Computed values

r²SCAN+rVV10 run on ordered GeTe₀.₅Se₀.₂₅S₀.₂₅ (Fmm2) finished: optical absorption per unit volume of a small spherical particle in water between 400 and 700 nm = 9.2 μm²/μm³, optical absorption per unit volume of a small spherical particle in water between 700 and 1350 nm = 1.6 μm²/μm³